Computed values

underdense amorphous InGaZnO4 of density 5.53 g/cm³, Zn atom (neighbours O at 1.96, 1.97, 2.04 and 2.05 Å; nearest metal In at 3.13 Å; 5.34 Å from the defect) at an O vacancy holding one H (charge 0; as H on metal; the missing O was bonded to 2 In and 1 Ga; nearest metals In at 1.7 Å, In at 2.1 Å, Ga at 2.9 Å, Zn at 3.0 Å and Ga at 3.1 Å) by HSE06 on r²SCAN geometries (remark: a learned potential made the glass; it may ionize in a larger cell; this form is never the stable one in HSE06) -> s-projected atomic spin population (PAW sphere) 0.003 electrons, p spin population ρp inside the atom's PAW sphere 0.003 electrons, d-orbital spin population in the atom's PAW sphere 0.001 electrons